Cr2VO5 [Cmcm], (010) surface
functional: r²SCAN
specific surface energy: 1.23 J m-2

RuTa2O6 [P42/mnm], (111) surface
functional: r²SCAN
remark: may be polar
specific surface energy: 1.71 J m-2